Crystal; Space group; System; Method; Frequency of the lowest Γ-point optical mode (negative values denote imaginary frequencies) [cm^-1]
MgRh2Ta; P4/mmm, tetragonal; -; PBEsol; 108.2
Hf3CO2; Immm; +2% biaxial strain in the (001) plane, other dimensions held; r2SCAN; 74.19